DFT results

AgCuGeSe3 (Cc), at 300 kelvin by DFT-r2SCAN => frequency below which heat is carried in 100 nm grains (50%) 29 cm-1, frequency below which heat is carried in 100 nm grains (90%) 91 cm-1